Computed values

* monoclinic C4HfMoTi2 (space group C2/m, No. 12): mBEEF DOS near E_F (about ±0.2 eV) 0.320 states/eV per atom
* Nb5Ga3, (101) film, about 11 Å thick: HISS DOS near E_F (about ±0.2 eV) 0.589 states/eV per atom